Computed values

Q: What does r2SCAN give for Ca2ZnIrO6 (P2_1/c)?
A: The G is 61 GPa and the Young's modulus of elasticity is 162 GPa.

Task: estimate the HSE06+D3 result for Tl4In2TeSe4 (Cmc2_1).
Answer: HSE06 bulk modulus 23 GPa, HSE06 shear modulus G 10 GPa, Young's modulus calculated with HSE06 27 GPa, mean sound velocity v_m 1.33 km/s and G_min 5.8 GPa

Q: What does r2SCAN give for SrTiCu (I4/mmm)?
A: The max. atomic moment is 0.08 Bohr magnetons, the magnetisation μ_0M is 0.02 T and the absolute value of the spin polarization at E_F is 8 %.

Task: estimate the HSE06 result for K3V2O6 (Cmmm).
Answer: enthalpy of formation -2.19 eV/atom

Q: What does r2SCAN+rVV10 give for Si2Sb3 (P-3m1)?
A: The enthalpy of formation is 0.07 eV/atom.

Q: What does PBEsol give for FePdAs (P4/nmm)?
A: The ρ_calc is 9.66 g cm⁻³, the E_compound − E_competing phases is 34 meV atom⁻¹ and the DOS at E_F is 0.99 per eV per atom.

Q: What does r2SCAN give for PdRuO2 (P2_1/m)?
A: The max. atomic moment is 0.59 Bohr magnetons, the magnetisation μ_0M is 0.00 T, the absolute value of the spin polarization at E_F is 0.00 % and the magnetic energy difference ΔE = E_other − E_FM (lowest-energy other order) is -6 meV per magnetic atom.

Q: What does r2SCAN give for Sr2Co2ScN3 (Cmcm)?
A: The enthalpy of formation is -0.82 eV/atom.

Q: What does r2SCAN+U give for VSi(BO3)2 (R-3)?
A: The magnetization M is 0.00 μB/atom.

Q: What does r2SCAN+rVV10 give for Ta2Te5 (C2/m)?
A: The enthalpy of formation is -0.36 eV/atom.

Q: What does r2SCAN+rVV10 give for RuSi2As4 (Pbca) (NSP calculation)?
A: The mean atomic volume is 18.8 Å³ per atom.

Task: estimate the r2SCAN+U result for BaLaV2O6 (P4_2/mmc).
Answer: magnetization M 0.00 μB/atom

Q: What does r2SCAN+U give for Ba2FeCrO5 (Ima2)?
A: The mean atomic volume is 15.6 Å³ per atom.

Task: estimate the r2SCAN result for La2Fe4AlSi3 (Amm2).
Answer: ρ_calc 5.70 g cm⁻³, E_compound − E_competing phases 118 meV atom⁻¹, cohesive energy 4.79 eV/atom and DOS at E_F 0.58 per eV per atom

Q: What does r2SCAN give for ThOsTa2O3 (Cmme)?
A: The magnetization M is 0.00 μB/atom.

Task: estimate the r2SCAN result for indium manganite (MnInO3) (Cc).
Answer: enthalpy of formation -1.91 eV/atom

Q: What does r2SCAN+U give for Cd3Mn5O8 (I-43m)?
A: The max. atomic moment is 4.03 Bohr magnetons, the magnetisation μ_0M is 0.00 T and the magnetic energy difference ΔE = E_other − E_FM (lowest-energy other order) is -81 meV per magnetic atom.

Task: estimate the r2SCAN+rVV10 result for GaSn3As5 (P3m1).
Answer: ρ_calc 6.10 g cm⁻³, E_compound − E_competing phases 36 meV atom⁻¹, cohesive energy 3.32 eV/atom and DOS at E_F 0.21 per eV per atom

Task: estimate the r2SCAN result for K3BaNb4O12 (310) (Im-3m).
Answer: surface energy γ 1.21 J m⁻²

Task: estimate the r2SCAN result for Cu5NbO4 (P2_1/c).
Answer: enthalpy of formation -1.18 eV/atom

Task: estimate the r2SCAN+U+rVV10 result for Bi2NiO5 (I4/mmm).
Answer: ρ_calc 9.68 g cm⁻³, E_compound − E_competing phases 310 meV atom⁻¹ and DOS at E_F 0.27 per eV per atom

Q: What does r2SCAN+U give for Sr2LuMn2FeO9 (P-3c1)?
A: The mean atomic volume is 11.1 Å³ per atom.

Task: estimate the r2SCAN+rVV10 result for NaBa2BiO (P4/mmm).
Answer: G 29 GPa and Young's modulus of elasticity 72 GPa

Task: estimate the r2SCAN result for CrMn2Pd (Cmcm).
Answer: mean atomic volume 14.7 Å³ per atom